With ωB97M-V//ωB97X-D3(BJ), we obtain for the gas-phase dissociative ionization e⁻ + InMe2(NH3) → InMe(NH3) + CH3⁺ + 2 e⁻ (remark: not checked against measurements) a thermodynamic energy threshold E_thr at 0 K of 11.03 eV.
Calculations on the gas-phase dissociative ionization e⁻ + Ga(NH2)3 → Ga(NH2)2⁺ + NH2 + 2 e⁻ with r²SCAN-D4//ωB97X-D3(BJ) (remark: not checked against measurements) yield a thermodynamic energy threshold E_thr at 0 K of 10.31 eV.
Calculations on the loss of H⁻ from CF₃CH₂OCF₂CHF₂ on gas-phase electron attachment to leave neutral CHF₂CF₂OCHCF₃ (parent molecule: 1,1,2,2-tetrafluoroethyl 2,2,2-trifluoroethyl ether) with PBE0-D3(BJ)//ωB97X-D3(BJ) (remark: not checked against measurements) yield a thermodynamic energy threshold E_thr at 0 K of 3.48 eV.
Calculations on the gas-phase dissociative electron attachment e⁻ + Rh(chd) → Rh⁻ + chd (chd: 1,3-cyclohexadiene) with CCSD(T)//ωB97X-D3(BJ) (remark: not checked against measurements; some of this molecule's thresholds have a large triples correction; an atom's spin-orbit lowering may be too small) yield a thermodynamic energy threshold E_thr at 0 K of 0.99 eV.
Calculations on the SiH₂(OH)⁺ + OH + 2e⁻ channel in electron ionization of gas-phase SiH₂(OH)₂ with PBE0-D3(BJ)//ωB97X-D3(BJ) (remark: not checked against measurements) yield a thermodynamic energy threshold E_thr at 0 K of 12.77 eV.
Calculations on the gas-phase ion-pair formation e⁻ + SeMe(NHMe) → SeMe⁻ + NHMe⁺ (rearranged) + e⁻ with CCSD(T)//ωB97X-D3(BJ) (remark: not checked against measurements) yield a thermodynamic energy threshold E_thr at 0 K of 6.48 eV.
Calculations on the gas-phase dissociative ionization e⁻ + MgCpH → MgH⁺ + Cp + 2 e⁻ with ωB97M-V//ωB97X-D3(BJ) (remark: not checked against measurements) yield a thermodynamic energy threshold E_thr at 0 K of 10.56 eV.
With ωB97M-V//ωB97X-D3(BJ), we obtain for the gas-phase dissociative electron attachment e⁻ + Ru(Me-amd)2(CO)2 → Ru(Me-amd)2(CO)⁻ (rearranged) + CO (Me-amd: N,N'-dimethylacetamidinato) (remark: not checked against measurements) a thermodynamic energy threshold E_thr at 0 K of 0.81 eV.
With B2GP-PLYP-D3(BJ)//ωB97X-D3(BJ), we obtain for the reaction CF₃OCH₃(g) + e⁻ → CF₃OCH₂⁺(g) + H⁻(g) + e⁻ (parent molecule: methyl trifluoromethyl ether) (remark: not checked against measurements) a thermodynamic energy threshold E_thr at 0 K of 11.78 eV.
Calculations on the gas-phase dissociative electron attachment e⁻ + GaMe2(CH2tBu) → GaMe(CH2tBu)⁻ + CH3 with PBE0-D3(BJ)//ωB97X-D3(BJ) (remark: not checked against measurements) yield a thermodynamic energy threshold E_thr at 0 K of 2.11 eV.
Calculations on the gas-phase ion-pair formation e⁻ + Hf(OMe)4(NHMe2) → Hf(OMe)3(NHMe2)⁺ + OCH3⁻ + e⁻ with B2GP-PLYP-D3(BJ)//ωB97X-D3(BJ) (remark: not checked against measurements) yield a thermodynamic energy threshold E_thr at 0 K of 7.57 eV.
With CCSD(T)//ωB97X-D3(BJ), we obtain for the gas-phase dissociative electron attachment e⁻ + TeH(OMe) → Te(OMe)⁻ + H (remark: not checked against measurements) a thermodynamic energy threshold E_thr at 0 K of 0.74 eV.